DFT results

| Compound | Space group | System | Method | Remark | Result | measured |
|---|---|---|---|---|---|---|
| YCu2Si2 | I4/mmm | spin-orbit: if heavy | phonons alone in r²SCAN, at 300 K | - | phonon-limited resistivity at 300 K in r2SCAN, with any correction for spin-orbit coupling 9.88 μΩ cm; mean free path of electrons at 300 K in r2SCAN, with any correction for spin-orbit coupling 17.0 nm | - |
| Nb6V3O11 | P-3m1 | - | r²SCAN+U | the magnetic order is undecided | largest atomic moment 2.12 μB; magnetisation 0.00 T; size of the spin polarisation at Fermi level 0.00 %; lead of parallel spins over the best other order -34 meV per magnetic atom | - |
| hexagonal TmBO3(10-10) slab | #190 | - | r2SCAN | - | surface energy 1.34 J/m² | - |
| orthorhombic ScInMoO6 | #60 | gap: HSE06, wavelength: 248, period: 100, width: 30, height: 150 | r²SCAN with the gap of HSE06, with independent particles | - | film's refractive index n at 248 nm 2.52; film's extinction coefficient k at 248 nm 1.65 | - |
| Y5Ge13 | Cmme | wavelength: 633, thickness: 10 | r2SCAN | - | yellowness b* 3; chroma C* 3; share of sunlight that a flat surface absorbs 37 %; transmittance of daylight through a film 10 nm thick 23 %; width of the hyperbolic range of photon energy 0.00 eV; contrast of the reflectance between polarisations at 633 nm 22 points | - |
| Te4S | C2 | - | r²SCAN+rVV10 | - | volume 31.9 Å³ per atom | - |
| rhombohedral Y3C12P2 | #166 | - | r²SCAN+rVV10 | - | net magnetic moment 0.00 μB per atom | - |
| orthorhombic AgCdGaTeSe2 | #20 | - | r2SCAN | - | formation energy -0.54 eV per atom | - |
| tetragonal ordered WIrIn0.5Ga0.5 | #115 | temperature: 300 | Boltzmann equation in PET-MAD, on a structure that the potential relaxed and DFT didn't | - | share of the lattice thermal conductivity that is tunnelling between modes at 300 K by the Boltzmann equation in a learned potential 0.94 %; share of the heat-carrying phonons' scattering that is by four-phonon collisions at 300 K by the Boltzmann equation in a learned potential 3.9 %; free path beyond which half of the heat is carried at 300 K by the Boltzmann equation in a learned potential 50.4 nm; lattice thermal conductivity along a at 300 K by the Boltzmann equation in a learned potential 9.26 W/(m K); lattice thermal conductivity along b at 300 K by the Boltzmann equation in a learned potential 9.26 W/(m K); lattice thermal conductivity along c at 300 K by the Boltzmann equation in a learned potential 8.28 W/(m K) | - |
| antiperovskite Sr3SbN | - | - | r²SCAN+rVV10 | - | density 4.81 g/cm³; energy above competing phases -105 meV/atom; cohesive energy 3.85 eV/atom | - |
| hexagonal TaC | #194 | - | r2SCAN | - | density 14.44 g/cm³; cohesive energy 8.46 eV/atom; states at Fermi level 0.243 per eV per atom | TaC (cubic, Fm-3m): density = 14.5 g/cm³ (293 K), cohesive energy = 8.51 eV per atom (atomization energy from thermochemical data at 298 K) |
| Lu2Sn4O7 | P21 | - | an independent-particle absorption spectrum (r²SCAN, shifted to HSE06's gap) | - | computed height of the onset of absorption above the band gap 0.08 eV; birefringence at 589 nm 0.089; refractive index at 589 nm 2.53 | - |
| tetragonal Zr2ReCN | #129 | - | PBEsol | - | net magnetic moment 0.00 μB per atom | - |
| rhombohedral AgIn6Se7 | #148 | - | isotropic Eliashberg theory in r²SCAN | - | superconducting temperature by isotropic Eliashberg theory in r2SCAN 4.1 K | - |
| rhombohedral LiGa3SnP4 | #160 | - | r²SCAN+rVV10 | - | net magnetic moment 0.00 μB per atom | - |
| CsHgSb | Pbca | (010) surface | r2SCAN | - | ionization potential 2.71 eV | - |
| hexagonal Sc2Tc3Ru | #194 | - | r2SCAN | - | formation energy -0.37 eV per atom | - |
| hexagonal CsMgH3 | #194 | - | r2SCAN | - | volume 18.4 Å³ per atom | - |
| triclinic K2Cu3(SeO3)4 | #2 | - | r²SCAN+U | - | free path beyond which half of the heat is carried at 300 K by the Boltzmann equation in r2SCAN+U 10.1 nm; share of the heat-carrying phonons' scattering that is by four-phonon collisions at 300 K by the Boltzmann equation in r2SCAN+U 18.0 % | - |
| monoclinic ordered CdSb0.5As0.5 | #14 | - | HSE06 | - | computed least direct gap 0.48 eV | - |
| 3R-TaS2 | - | - | r2SCAN | - | least plasma energy over polarisations 0.55 eV; ratio of the second-greatest to the greatest of the three principal plasma energies 1; share of sunlight that a flat surface absorbs 70 %; transmittance of daylight through a film 10 nm thick 72 %; plasmonic quality −ε1/ε2 at 633 nm 0.00; reflectance at 633 nm 22 % | - |
| monoclinic RbGaSi7P2 | #11 | temperature: 300 | r2SCAN | - | share of the heat-carrying phonons' scattering that is by four-phonon collisions at 300 K by the Boltzmann equation in r2SCAN 7.6 %; free path beyond which half of the heat is carried at 300 K by the Boltzmann equation in r2SCAN 27.3 nm | - |
| rhombohedral NaPbZrVO6 | #160 | - | r2SCAN | - | shear modulus 30 GPa; Young's modulus 82 GPa | - |
| orthorhombic Hf7Cu10 | #64 | - | r2SCAN | - | bulk modulus 147 GPa | - |
| Li2ScAlS4 | C2 | - | r2SCAN | - | static dielectric constant 18.9 | - |
| Zn5As2S10 | C222 | - | r2SCAN | - | volume 21.6 Å³ per atom | - |
| Sr2CaAlO4F | Fmmm | - | HSE06 | - | computed band gap 6.10 eV | - |
| orthorhombic ordered In0.5GaAl0.5BiSb | #42 | - | r2SCAN | - | formation energy -0.12 eV per atom | - |
| tetragonal PrMoN3 | #80 | - | r2SCAN | 4f moments left out | net magnetic moment 0.00 μB per atom | - |
| NiZn2 | Cmcm | - | r²SCAN, Reuss's bound at 300 K | - | Reuss bulk modulus at 300 K by r2SCAN 133.9 GPa | - |
| monoclinic CaCo2O4 | #10 | - | r²SCAN+rVV10 | - | formation energy -1.92 eV per atom | - |
| Ga2TiO5 | Cmcm | - | HSE06 | - | net magnetic moment 0.00 μB per atom | - |